Relaxed structures from a DFT study of interstitial H near the interface of HfO2/SiO2 on Si(001)

They can include metastable forms and reference structures, such as a clean host or a free molecule. Learned potentials proposed many of the starting structures, and made any amorphous part.

A periodic cell (H5Hf33O130Si122, net moment 1 μB), relaxed in r2SCAN:
290
Lattice="10.8885 0 0 0 10.8885 0 1.0762 -0.3654 37.9438" pbc="T T T"
O 2.884 2.711 0.103
O 8.381 8.118 0.169
Si 4.06 3.84 0.288
Si 9.536 9.262 0.281
Si 1.626 1.719 0.433
Si 2.054 7.045 0.369
Si 4.148 9.383 0.421
Si 7.268 6.985 0.535
Si 7.546 1.793 0.58
Si 9.218 3.568 0.618
Si 2.866 0.042 1.617
Si 0.298 8.133 1.555
Si 8.533 0.015 1.711
Si 5.709 2.778 1.653
Si 3.065 5.454 1.714
Si 8.358 5.381 1.814
Si 5.678 8.199 1.75
Si 0.142 2.76 1.863
Si 4.308 1.375 2.979
Si 9.833 6.788 3.013
Si 1.575 9.525 3.008
Si 1.6 4.155 3.077
Si 4.381 6.8 3.125
Si 7.082 9.574 3.052
Si 9.822 1.29 3.201
Si 6.959 4.102 3.162
Si 5.671 0.027 4.381
Si 2.966 2.735 4.375
Si 8.382 2.702 4.431
Si 0.258 5.485 4.449
Si 2.954 8.183 4.383
Si 8.446 8.162 4.37
Si 5.678 5.466 4.532
Si 0.295 10.83 4.493
Si 1.643 1.369 5.787
Si 7.019 1.364 5.781
Si 4.286 4.078 5.801
Si 9.765 4.084 5.772
Si 1.61 6.844 5.785
Si 7.094 6.835 5.802
Si 4.324 9.539 5.76
Si 9.773 9.494 5.797
Si 8.396 -0.005 7.106
Si 0.247 2.723 7.124
Si 5.671 2.727 7.131
Si 2.946 5.468 7.131
Si 5.697 8.188 7.131
Si 2.987 0.014 7.152
Si 8.426 5.446 7.155
Si 0.242 8.155 7.159
Si 4.347 1.378 8.517
Si 9.748 1.359 8.471
Si 1.593 4.112 8.485
Si 7.031 4.081 8.492
Si 4.327 6.808 8.488
Si 9.776 6.805 8.531
Si 1.604 9.526 8.495
Si 7.061 9.545 8.498
Si 11.087 -0.024 9.821
Si 8.377 2.704 9.842
Si 2.984 2.781 9.826
Si 2.982 8.177 9.849
Si 5.724 0.022 9.859
Si 5.679 5.444 9.854
Si 11.128 5.439 9.875
Si 8.398 8.175 9.868
Si 1.591 1.378 11.066
Si 9.711 4.082 11.187
Si 1.613 6.818 11.211
Si 7.018 6.816 11.215
Si 4.382 9.534 11.192
Si 7.055 1.357 11.279
Si 4.344 4.102 11.264
Si 9.734 9.534 11.26
Si 2.994 0.084 12.396
Si 11.086 2.652 12.421
Si 5.703 2.725 12.649
Si 2.99 5.511 12.597
Si 8.368 5.461 12.565
Si 5.705 8.179 12.623
Si 11.136 8.17 12.573
Si 8.356 -0.042 12.688
Si 1.55 4.038 13.703
Si 1.693 9.606 13.742
Si 4.303 1.312 13.929
Si 9.809 1.325 13.921
Si 9.756 6.814 13.93
Si 7.038 4.122 14.017
Si 4.275 6.919 14.041
Si 7.023 9.481 14.149
Si 2.641 2.514 15.057
Si 10.96 5.178 15.068
Si 0.579 0.183 15.158
Si 8.75 2.972 15.176
Si 3.299 8.771 15.22
Si 5.115 10.398 15.238
Si 5.871 5.764 15.3
Si 8.256 7.845 15.452
O 1.591 1.386 15.617
O 9.868 4.08 15.688
O 7.078 6.761 15.774
H 0.862 5.802 16.155
O 3.061 3.338 16.401
O 8.182 2.198 16.505
H 5.392 -0.06 16.64
O 11.213 10.247 16.563
O 5.126 5.401 16.71
O 2.506 8.649 16.692
O 8.92 8.108 16.948
Si 1.296 9.358 17.53
Si 2.59 3.387 17.944
O 6.468 3.54 17.91
Si 7.859 2.717 17.998
O 10.031 5.918 17.984
O 1.065 3.977 18.082
Si 5.308 4.647 18.112
Si 9.794 7.511 18.183
O 11.234 8.247 18.23
O 9.216 3.477 18.509
O 2.682 1.903 18.561
O 3.82 4.219 18.633
Si 10.496 4.499 18.633
O 1.968 10.259 18.701
O 7.462 1.491 18.951
O 5.934 5.575 19.291
Si 2.067 0.769 19.511
O 9.01 7.742 19.623
O 0.564 1.292 19.878
O 6.665 10.07 19.97
Si 7.535 0.543 20.238
O 10.711 4.754 20.212
O 9.129 0.252 20.439
Si 6.359 5.185 20.803
O 2.924 0.601 20.871
Si 10.389 1.041 21.039
O 7.805 4.539 21.097
Si 9.181 7.992 21.216
Hf 5.978 8.799 21.286
O 5.257 4.153 21.439
O 6.344 6.656 21.513
O 7.075 1.213 21.629
O 10.335 8.966 21.605
O 3.232 5.762 21.678
Hf 9.701 4.474 21.809
O 10.018 2.422 21.889
O 4.126 8.239 21.902
O 7.829 8.56 22.036
O 9.308 6.585 22.08
O 2.811 3.156 22.171
Si 3.865 4.365 22.196
O 1.526 7.703 22.156
O 11.052 0.297 22.325
Si 2.989 7.19 22.377
O 5.398 10.267 22.556
Hf 3.118 1.05 22.782
O 11.262 4.825 23.148
Hf 0.674 9.248 23.121
Hf 7.553 6.636 23.317
O 2.566 9.968 23.284
Hf 6.565 0.856 23.509
O 4.891 1.962 23.547
O 1.563 1.83 23.752
O 6.435 5.013 23.83
Hf 10.41 1.557 23.933
O 3.821 4.587 23.862
O 8.384 2.002 23.997
O 8.828 4.877 23.953
O 5.854 7.615 24.043
O 3.317 7.204 24.054
Hf 4.42 9.202 24.108
Hf 1.816 3.84 24.174
Hf 10.399 6.048 24.722
O 11.432 7.846 24.663
O 10.604 10.622 24.725
O 8.695 7.463 24.777
O 6.191 10.155 24.878
O 3.692 0.355 25.048
Hf 7.474 3.616 25.004
Hf 5.008 5.937 24.985
O 10.957 3.088 25.256
O 6.546 1.686 25.532
O 1.344 5.497 25.469
Hf 4.495 2.226 25.673
O 2.669 3.042 25.926
O 5.56 4.034 25.956
Hf 2.122 7.336 26.006
O 3.681 8.784 26.019
O 6.657 6.305 26.329
O 3.728 6.035 26.523
O 8.575 9.784 26.518
O 9.754 6.016 26.604
Hf 6.781 -0.218 26.729
Hf 8.265 7.608 26.765
Hf 10.493 10.442 26.771
O 1.421 0.797 26.854
O 7.961 3.781 26.904
O 1.245 9.138 26.869
Hf 3.001 10.5 26.878
O 9.89 1.472 27.035
Hf 0.899 2.737 27.14
O 4.661 0.945 27.351
O 6.469 8.835 27.545
Hf 6.464 4.941 27.876
O 9.94 7.953 28.027
O 1.905 6.921 28.073
O 7.227 1.149 28.186
O 10.346 3.932 28.209
O 2.174 3.834 28.345
Hf 8.829 2.516 28.354
O 4.83 3.75 28.496
Hf 3.354 5.496 28.492
O 7.983 6.183 28.548
Hf 9.915 5.876 28.734
O 5.184 6.436 28.86
O 2.739 9.732 28.863
O 10.578 10.345 28.871
Hf 11.687 8.524 28.964
Hf 5.539 1.912 29.149
O 0.881 1.877 29.344
O 7.226 3.466 29.385
Hf 5.739 8.369 29.357
O 5.363 10.512 29.651
O 3.676 1.529 29.89
O 11.037 6.948 30.128
Hf 2.304 2.975 30.181
O 9.226 1.908 30.268
O 7.371 8.279 30.33
O 2.868 5.158 30.415
Hf 3.564 10.394 30.498
Hf 10.841 0.508 30.565
O 9.434 4.684 30.743
O 4.387 8.495 30.903
O 0.891 9.38 30.884
O 5.765 2.567 31.235
Hf 7.847 3.224 31.359
O 1.884 0.878 31.607
O 0.936 3.709 31.593
Si 7.688 8.46 31.895
Si 10.455 4.508 31.958
O 3.404 3.427 32.111
O 7.089 4.949 32.088
Hf 11.12 7.917 32.13
O 9.137 7.888 32.197
O 9.821 0.093 32.252
O 2.373 7.212 32.285
O 7.396 9.978 32.33
Hf 2.287 5.185 32.376
Si 4.751 2.638 32.514
O 7.746 1.716 32.617
O 11.145 5.819 32.628
O 6.5 7.591 32.701
O 3.16 9.858 32.699
Si 8.364 0.267 32.925
O 4.197 1.14 32.858
Hf 4.01 8.043 32.936
Si 2.687 0.502 32.989
O 9.718 3.598 33.099
Si 6.575 5.992 33.148
O 4.887 5.95 33.23
O 5.379 3.332 33.855
H 4.421 5.418 33.914
O 11.21 8.771 33.913
O 1.89 0.76 34.329
O 2.675 5.259 34.342
O 8.265 0.092 34.546
O 7.348 5.88 34.535
Si 9.992 3.436 34.757
O 3.471 7.685 34.808
O 11.525 2.883 35.057
O 3.473 2.512 35.326
O 8.777 2.533 35.277
O 9.735 4.921 35.324
O 9.342 7.492 35.269
Si 5.097 2.777 35.392
Si 2.523 6.488 35.418
Si 10.832 8.167 35.359
O 6.196 1.566 35.502
Si 1.947 1.929 35.47
Si 7.812 1.252 35.581
Si 8.613 6.081 35.55
O 11.882 6.956 35.597
O 5.436 3.805 36.607
O 10.932 9.203 36.62
O 1.863 1.245 36.926
O 2.91 5.91 36.875
O 7.934 5.994 37.008
O 8.161 0.784 37.069
H 10.776 3.618 37.227
H 5.87 9.593 37.152
O 4.152 7.876 37.863

A periodic cell (H5Hf33O130Si122, charge -1), relaxed in r2SCAN:
290
Lattice="10.8885 0 0 0 10.8885 0 1.0762 -0.3654 37.9438" pbc="T T T"
O 2.848 2.703 0.153
O 8.308 8.092 0.223
Si 4.028 3.828 0.261
Si 9.46 9.239 0.264
Si 1.582 1.704 0.392
Si 1.983 7.004 0.352
Si 4.088 9.348 0.381
Si 7.518 1.775 0.541
Si 7.191 6.944 0.486
Si 9.184 3.559 0.593
Si 0.239 8.115 1.537
Si 2.818 0.018 1.586
Si 5.673 2.752 1.627
Si 8.48 -0.002 1.704
Si 3.024 5.434 1.703
Si 5.619 8.171 1.726
Si 0.098 2.735 1.841
Si 8.302 5.358 1.789
Si 4.266 1.347 2.95
Si 9.778 6.767 2.99
Si 1.526 9.505 2.986
Si 7.024 9.549 3.03
Si 1.558 4.13 3.056
Si 6.919 4.072 3.144
Si 4.333 6.778 3.113
Si 9.778 1.272 3.185
Si 5.622 0.002 4.369
Si 2.926 2.709 4.359
Si 8.343 2.682 4.432
Si 0.21 5.462 4.429
Si 8.396 8.143 4.356
Si 2.907 8.164 4.376
Si 5.638 5.441 4.519
Si 0.252 10.811 4.482
Si 1.602 1.348 5.777
Si 6.973 1.337 5.773
Si 4.245 4.055 5.79
Si 9.728 4.067 5.767
Si 1.562 6.82 5.774
Si 7.051 6.811 5.793
Si 4.28 9.518 5.753
Si 9.727 9.474 5.785
Si 8.355 -0.027 7.107
Si 0.21 2.704 7.125
Si 5.63 2.707 7.131
Si 2.905 5.447 7.127
Si 5.656 8.167 7.13
Si 2.946 -0.006 7.152
Si 8.387 5.427 7.155
Si 11.087 8.136 7.156
Si 9.711 1.338 8.471
Si 4.308 1.357 8.519
Si 1.556 4.092 8.488
Si 6.993 4.06 8.492
Si 4.288 6.786 8.487
Si 9.737 6.785 8.533
Si 1.563 9.506 8.493
Si 7.021 9.523 8.501
Si 11.051 -0.043 9.828
Si 8.342 2.686 9.849
Si 2.949 2.763 9.836
Si 5.688 0.003 9.867
Si 5.643 5.424 9.86
Si 11.092 5.421 9.884
Si 2.945 8.158 9.854
Si 8.362 8.155 9.878
Si 1.555 1.359 11.075
Si 9.677 4.063 11.198
Si 1.579 6.8 11.218
Si 6.983 6.794 11.226
Si 4.346 9.516 11.199
Si 7.021 1.339 11.288
Si 4.312 4.085 11.274
Si 9.701 9.516 11.268
Si 2.961 0.066 12.408
Si 11.055 2.636 12.437
Si 8.332 5.439 12.583
Si 2.96 5.497 12.609
Si 5.674 8.163 12.635
Si 11.105 8.154 12.583
Si 8.325 -0.058 12.699
Si 5.673 2.71 12.663
Si 1.523 4.023 13.715
Si 1.662 9.589 13.755
Si 4.273 1.295 13.939
Si 9.778 1.306 13.935
Si 9.728 6.796 13.938
Si 7.005 4.1 14.043
Si 4.247 6.903 14.055
Si 6.997 9.463 14.161
Si 2.619 2.505 15.077
Si 10.934 5.164 15.081
Si 0.552 0.167 15.175
Si 8.722 2.946 15.204
Si 3.272 8.759 15.234
Si 5.09 10.384 15.248
Si 5.841 5.751 15.324
Si 8.239 7.83 15.47
O 1.562 1.375 15.615
O 9.84 4.064 15.681
O 7.057 6.747 15.77
H 0.839 5.793 16.16
O 3.044 3.326 16.411
O 8.178 2.167 16.533
H 5.367 -0.071 16.648
O 11.194 10.234 16.575
O 5.093 5.411 16.729
O 2.486 8.646 16.7
O 8.91 8.091 16.951
Si 1.28 9.356 17.555
O 6.474 3.56 17.866
Si 7.851 2.717 18.025
Si 2.582 3.378 17.966
O 10.022 5.909 17.984
O 1.06 3.978 18.081
Si 5.309 4.65 18.134
Si 9.78 7.499 18.204
O 11.223 8.233 18.23
O 9.219 3.471 18.504
O 2.671 1.89 18.564
O 3.823 4.203 18.64
Si 10.494 4.497 18.66
O 1.957 10.261 18.708
O 7.416 1.52 18.989
O 5.948 5.573 19.295
Si 2.064 0.765 19.543
O 8.997 7.749 19.625
O 11.451 1.29 19.895
O 6.658 10.082 19.997
O 10.721 4.76 20.223
Si 7.522 0.556 20.275
O 9.124 0.283 20.427
Si 6.394 5.205 20.817
O 2.934 0.595 20.883
Si 10.383 1.053 21.064
O 7.835 4.538 21.07
Si 9.198 8.011 21.224
Hf 5.991 8.821 21.347
O 5.284 4.177 21.44
O 6.399 6.683 21.502
O 10.378 8.97 21.561
O 7.078 1.218 21.667
O 3.247 5.772 21.657
Hf 9.719 4.484 21.847
O 4.132 8.242 21.809
O 10.029 2.44 21.898
O 9.321 6.599 22.07
O 1.543 7.709 22.147
O 7.87 8.597 22.061
O 2.86 3.154 22.169
Si 3.887 4.385 22.197
O 11.029 0.296 22.341
Si 3.013 7.208 22.354
O 5.37 10.305 22.595
Hf 3.158 1.05 22.807
O 11.297 4.83 23.145
Hf 0.688 9.248 23.124
Hf 7.593 6.671 23.343
O 2.58 9.966 23.285
Hf 6.578 0.866 23.564
O 4.907 1.983 23.595
O 1.591 1.826 23.731
O 3.837 4.631 23.848
O 6.475 5.042 23.804
O 8.864 4.886 23.945
Hf 10.435 1.558 23.977
O 8.409 2.003 24.005
O 3.358 7.246 24.027
O 5.88 7.656 24.01
Hf 1.847 3.844 24.184
Hf 4.426 9.23 24.155
O 11.462 7.843 24.656
O 10.633 10.613 24.724
Hf 10.432 6.046 24.751
O 8.738 7.472 24.796
O 6.22 10.165 24.908
Hf 7.494 3.629 25.009
Hf 5.045 5.952 24.976
O 3.717 0.349 25.051
O 11.007 3.098 25.259
O 1.391 5.5 25.462
O 6.583 1.694 25.551
Hf 4.545 2.216 25.74
O 2.722 3.028 25.9
O 5.582 4.033 25.905
Hf 2.159 7.336 26.015
O 3.718 8.793 26.042
O 6.704 6.287 26.307
O 3.768 6.051 26.493
O 8.601 9.784 26.524
O 9.803 6.013 26.618
Hf 6.81 -0.249 26.787
O 1.459 0.795 26.834
Hf 8.3 7.601 26.804
Hf 10.517 10.445 26.79
O 7.994 3.78 26.892
O 1.277 9.138 26.863
Hf 3.012 10.486 26.931
O 9.919 1.48 27.006
Hf 0.945 2.734 27.183
O 4.692 0.891 27.346
O 6.505 8.812 27.57
Hf 6.509 4.934 27.894
O 9.962 7.956 28.038
O 1.956 6.93 28.057
O 7.271 1.15 28.183
O 10.384 3.937 28.201
O 2.246 3.818 28.319
Hf 8.873 2.515 28.366
O 4.913 3.671 28.426
Hf 3.383 5.495 28.491
O 8.024 6.182 28.542
Hf 9.96 5.871 28.783
O 5.234 6.402 28.846
O 10.611 10.365 28.842
O 2.777 9.73 28.879
Hf 0.824 8.534 28.978
Hf 5.598 1.884 29.21
O 0.921 1.902 29.307
O 7.303 3.493 29.395
Hf 5.787 8.34 29.433
O 5.431 10.502 29.636
O 3.726 1.523 29.885
O 11.111 6.943 30.104
Hf 2.353 2.998 30.22
O 9.272 1.899 30.255
O 7.436 8.204 30.345
O 2.92 5.147 30.366
Hf 3.631 10.373 30.539
Hf 10.9 0.523 30.572
O 9.542 4.696 30.75
O 11.754 9.413 30.851
O 4.474 8.523 30.951
O 5.865 2.474 31.229
Hf 7.939 3.248 31.394
O 1.882 0.969 31.574
O 1.068 3.751 31.637
Si 7.791 8.396 31.918
O 3.537 3.437 32.037
Si 10.594 4.552 31.968
O 7.053 4.896 32.084
O 9.249 7.836 32.173
Hf 11.262 7.912 32.165
O 7.568 9.957 32.246
O 9.941 0.175 32.301
O 2.394 7.285 32.286
Si 4.812 2.581 32.483
Hf 2.571 5.305 32.454
O 7.828 1.718 32.633
O 11.241 5.857 32.642
O 2.997 9.838 32.572
O 6.6 7.562 32.722
O 4.193 1.101 32.797
Si 8.448 0.259 32.909
Si 2.671 0.478 32.944
O 4.745 6.006 32.988
O 9.775 3.618 33.064
Si 6.39 5.948 33.084
Hf 4.191 8.103 33.118
O 5.429 3.258 33.834
O 11.181 8.746 33.967
H 5.118 9.478 33.968
O 1.89 0.783 34.292
O 2.403 5.144 34.419
O 8.287 0.061 34.531
O 7.188 5.806 34.508
Si 9.98 3.442 34.719
O 3.361 7.566 34.859
O 11.495 2.88 35.089
O 3.483 2.498 35.338
O 8.786 2.51 35.253
O 9.635 4.906 35.302
O 9.231 7.465 35.262
Si 1.941 1.943 35.425
Si 5.107 2.759 35.359
Si 2.392 6.4 35.432
Si 10.736 8.12 35.367
Si 7.82 1.228 35.538
O 6.21 1.557 35.542
Si 8.475 6.047 35.469
O 11.773 6.936 35.739
O 5.417 3.779 36.608
O 10.798 9.196 36.624
O 1.844 1.25 36.897
O 2.805 5.83 36.915
O 8.179 0.76 37.042
O 7.851 5.972 36.977
H 5.815 9.555 37.12
H 10.757 3.629 37.218
O 4.085 7.838 37.876

A periodic cell (H5Hf33O130Si122, charge -1), relaxed in r2SCAN:
290
Lattice="10.8885 0 0 0 10.8885 0 1.0762 -0.3654 37.9438" pbc="T T T"
O 2.858 2.712 0.165
O 8.332 8.11 0.203
Si 9.519 9.219 0.236
Si 4.045 3.83 0.276
Si 2.014 6.986 0.347
Si 1.588 1.719 0.403
Si 4.104 9.356 0.399
Si 7.539 1.769 0.545
Si 7.208 6.971 0.474
Si 9.198 3.563 0.596
Si 0.266 8.094 1.537
Si 2.829 0.028 1.592
Si 5.693 2.747 1.631
Si 8.525 -0.01 1.682
Si 3.048 5.434 1.719
Si 5.644 8.184 1.734
Si 8.309 5.369 1.775
Si 0.111 2.748 1.855
Si 4.282 1.35 2.956
Si 9.791 6.764 2.988
Si 1.542 9.5 2.983
Si 7.06 9.558 3.025
Si 1.578 4.135 3.068
Si 6.936 4.079 3.14
Si 4.358 6.785 3.119
Si 9.795 1.27 3.184
Si 5.646 0.005 4.366
Si 2.943 2.711 4.367
Si 8.359 2.684 4.429
Si 0.224 5.464 4.434
Si 8.416 8.145 4.357
Si 2.926 8.168 4.378
Si 5.658 5.443 4.522
Si 0.27 10.809 4.481
Si 1.619 1.346 5.78
Si 6.989 1.343 5.773
Si 4.261 4.059 5.793
Si 9.744 4.066 5.769
Si 1.577 6.825 5.775
Si 7.07 6.814 5.795
Si 4.301 9.521 5.753
Si 9.745 9.476 5.787
Si 8.37 -0.024 7.107
Si 0.225 2.703 7.126
Si 5.646 2.71 7.134
Si 2.918 5.45 7.128
Si 5.673 8.168 7.132
Si 2.965 -0.005 7.153
Si 8.404 5.428 7.158
Si 0.215 8.139 7.159
Si 9.725 1.339 8.474
Si 4.322 1.36 8.521
Si 1.569 4.094 8.489
Si 7.007 4.063 8.495
Si 4.302 6.789 8.489
Si 9.753 6.787 8.535
Si 1.58 9.509 8.496
Si 7.036 9.526 8.502
Si 11.065 -0.041 9.83
Si 2.962 2.764 9.838
Si 5.701 0.005 9.868
Si 8.355 2.687 9.852
Si 5.656 5.426 9.862
Si 11.105 5.422 9.886
Si 2.958 8.16 9.857
Si 8.375 8.156 9.879
Si 1.567 1.362 11.079
Si 9.688 4.065 11.2
Si 1.591 6.801 11.221
Si 6.995 6.797 11.229
Si 4.358 9.52 11.201
Si 7.033 1.341 11.29
Si 4.323 4.087 11.277
Si 9.713 9.517 11.271
Si 2.972 0.069 12.412
Si 11.065 2.638 12.441
Si 8.343 5.441 12.586
Si 2.97 5.498 12.612
Si 5.684 8.165 12.637
Si 11.116 8.154 12.586
Si 8.335 -0.057 12.701
Si 5.683 2.711 12.666
Si 1.532 4.026 13.719
Si 1.672 9.591 13.757
Si 4.282 1.299 13.944
Si 9.786 1.309 13.938
Si 9.737 6.798 13.943
Si 7.014 4.103 14.045
Si 4.256 6.906 14.057
Si 7.005 9.465 14.162
Si 2.624 2.506 15.081
Si 10.941 5.165 15.087
Si 0.559 0.168 15.175
Si 8.728 2.948 15.208
Si 3.28 8.762 15.239
Si 5.848 5.753 15.326
Si 5.099 10.386 15.252
Si 8.244 7.832 15.472
O 1.571 1.373 15.617
O 9.848 4.065 15.687
O 7.064 6.749 15.775
H 0.845 5.793 16.167
O 3.041 3.328 16.418
O 8.18 2.17 16.536
O 11.197 10.234 16.574
H 5.378 -0.07 16.652
O 5.094 5.412 16.729
O 2.494 8.651 16.705
O 8.913 8.098 16.953
Si 1.284 9.358 17.557
O 6.468 3.558 17.866
Si 7.846 2.719 18.027
Si 2.576 3.382 17.971
O 10.018 5.914 17.988
O 1.054 3.983 18.088
Si 5.305 4.651 18.134
Si 9.781 7.505 18.206
O 11.227 8.234 18.231
O 9.212 3.476 18.51
O 2.659 1.896 18.574
O 3.818 4.207 18.642
Si 10.487 4.502 18.665
O 1.954 10.265 18.712
O 7.412 1.522 18.993
O 5.943 5.573 19.296
Si 2.052 0.768 19.549
O 8.999 7.759 19.627
O 11.437 1.286 19.902
O 6.64 10.091 20.006
O 10.71 4.765 20.229
Si 7.508 0.562 20.282
O 9.109 0.285 20.442
Si 6.378 5.21 20.822
O 2.92 0.599 20.891
Si 10.369 1.056 21.073
O 7.819 4.544 21.08
Si 9.19 8.02 21.227
O 5.266 4.184 21.445
Hf 5.973 8.828 21.355
O 6.381 6.691 21.501
O 10.368 8.977 21.574
O 7.06 1.229 21.672
O 3.231 5.779 21.667
O 4.112 8.25 21.818
O 10.017 2.446 21.903
Hf 9.704 4.488 21.851
O 9.31 6.606 22.072
O 7.857 8.602 22.057
O 2.842 3.16 22.173
Si 3.869 4.391 22.203
O 1.524 7.709 22.171
O 11.014 0.303 22.353
Si 2.997 7.214 22.366
O 5.354 10.315 22.601
Hf 3.142 1.058 22.812
Hf 0.675 9.258 23.14
O 11.28 4.837 23.151
Hf 7.577 6.681 23.34
O 2.567 9.974 23.294
Hf 6.562 0.877 23.569
O 4.888 1.991 23.599
O 1.574 1.833 23.739
O 6.458 5.055 23.804
O 3.819 4.634 23.855
O 8.848 4.901 23.945
Hf 10.42 1.561 23.99
O 8.395 2.013 24.01
O 3.346 7.25 24.04
O 5.866 7.671 24.005
Hf 1.828 3.85 24.192
Hf 4.412 9.24 24.163
Hf 10.421 6.066 24.742
O 11.455 7.862 24.681
O 10.626 10.617 24.739
O 8.725 7.496 24.785
O 6.2 10.179 24.916
Hf 7.482 3.644 25.009
Hf 5.025 5.964 24.976
O 3.701 0.358 25.064
O 10.989 3.098 25.269
O 1.373 5.511 25.467
O 6.566 1.709 25.553
Hf 4.529 2.235 25.744
O 2.702 3.035 25.908
O 5.572 4.051 25.899
Hf 2.151 7.337 26.036
O 3.712 8.798 26.053
O 6.683 6.312 26.3
O 3.76 6.049 26.513
O 8.57 9.814 26.517
O 9.769 6.013 26.599
Hf 6.78 -0.225 26.796
Hf 8.278 7.638 26.787
Hf 10.499 10.43 26.806
O 1.446 0.792 26.851
O 7.975 3.799 26.897
O 1.29 9.145 26.891
Hf 3.007 10.495 26.942
O 9.905 1.473 27.026
Hf 0.929 2.731 27.193
O 4.679 0.916 27.351
O 6.49 8.828 27.575
Hf 6.488 4.961 27.879
O 9.975 7.996 27.964
O 1.932 6.913 28.078
O 7.254 1.177 28.181
O 10.366 3.945 28.204
O 2.222 3.818 28.328
Hf 8.857 2.527 28.371
O 4.901 3.685 28.395
Hf 3.367 5.487 28.521
O 8.001 6.219 28.528
Hf 9.93 5.886 28.732
O 5.215 6.423 28.87
O 2.799 9.733 28.907
O 10.597 10.366 28.853
Hf 0.832 8.543 28.99
Hf 5.59 1.92 29.205
O 0.898 1.902 29.316
O 7.277 3.517 29.397
Hf 5.784 8.356 29.442
O 5.429 10.541 29.609
O 3.726 1.54 29.894
O 10.998 6.972 30.074
Hf 2.339 2.984 30.24
O 9.24 1.913 30.258
O 7.455 8.25 30.317
O 2.994 5.017 30.39
Hf 10.872 0.538 30.573
Hf 3.661 10.404 30.552
O 9.506 4.716 30.768
O 11.726 9.451 30.857
O 4.573 8.63 31.034
O 5.816 2.532 31.236
Hf 7.895 3.296 31.398
O 1.888 0.951 31.577
O 1.027 3.757 31.627
O 2.405 7.278 31.558
Si 7.793 8.457 31.892
Si 10.563 4.558 31.974
O 3.443 3.384 32.138
O 7.032 4.943 32.094
O 9.273 7.946 32.141
Hf 11.245 7.897 32.091
O 7.54 10.018 32.222
O 9.929 0.228 32.322
Si 4.782 2.594 32.509
Hf 2.506 5.291 32.462
O 7.795 1.763 32.64
O 11.249 5.857 32.654
O 6.678 7.618 32.737
O 3.004 9.846 32.691
O 4.211 1.071 32.797
Si 8.428 0.308 32.904
O 4.733 6.075 32.878
Si 2.656 0.511 32.963
Hf 3.726 7.92 32.972
O 9.762 3.64 33.086
Si 6.383 6.036 33.07
H 2.287 6.882 33.545
O 5.424 3.264 33.848
O 11.308 8.69 33.921
O 1.869 0.828 34.299
O 8.25 0.07 34.521
O 2.62 4.984 34.471
O 7.18 5.855 34.502
Si 9.978 3.452 34.737
O 3.617 7.57 34.994
O 11.5 2.912 35.105
O 9.332 7.441 35.222
O 8.8 2.499 35.264
O 9.613 4.903 35.328
Si 10.863 8.047 35.326
Si 1.945 1.978 35.446
O 3.51 2.451 35.369
Si 5.115 2.772 35.377
Si 2.571 6.346 35.38
Si 7.821 1.232 35.55
Si 8.481 6.076 35.453
O 6.211 1.559 35.552
O 1.029 6.868 35.647
O 5.436 3.785 36.624
O 10.917 9.117 36.593
O 1.834 1.276 36.914
O 2.885 5.802 36.916
O 8.186 0.751 37.047
O 7.848 6.037 36.957
H 5.825 9.555 37.128
H 10.782 3.627 37.224
O 4.101 7.844 37.917
